Calculated properties

At the r2SCAN meta-GGA level, Tb3Co2Zn3 (space group Cmcm, orthorhombic) (wavelength: 633, thickness: 10) shows a minimum principal-axis plasma energy ħω_p,min of 1.75 eV, a principal plasma energy ratio ħω_p,mid/ħω_p,max of 0.63, a 633 nm reflectivity of 60 %, a plasmonic FOM (−Re ε/Im ε) at 633 nm of 0.26, a L* of 81 and a CIE a* of 1. At the Boltzmann equation in r2SCAN level, Sr3Zr2O7 (space group Cmc21) shows an off-diagonal fraction κ_OD/κ_L at 300 K (BTE, r2SCAN) of 28.29 %, an anisotropy factor κ_lat(max)/κ_lat(min) at T = 300 K from the BTE with the r2SCAN meta-GGA of 1.13, a 300 K lattice thermal conductivity (LTC) in the lowest-κ direction from r2SCAN Boltzmann transport calculations of 2.12 W m⁻¹ K⁻¹, a mean phonon Γ/ω at 300 K (r2SCAN BTE) of 4.12 %, an average lattice thermal conductivity at 300 K from the Boltzmann transport equation with r2SCAN of 2.28 W m⁻¹ K⁻¹ and an isotropically averaged lattice contribution to the thermal conductivity for a crystallite size of 20 nm at 300 K (DFT, r2SCAN) of 1.46 W m⁻¹ K⁻¹. At the r2SCAN+rVV10 level, Th2SeI2(0001) surface (space group R-3m, rhombohedral) shows a surface energy per unit area of 0.1 J/m². At the the Wannier-Mott model (on r2SCAN's masses and permittivity) level, Rb2Sn(OH)6 (rubidium hexahydroxostannate) (space group R-3, rhombohedral) shows a Wannier–Mott exciton Rydberg energy Ry* of 0.726 eV and an exciton Bohr radius (Wannier-Mott model) of 3.7 Å.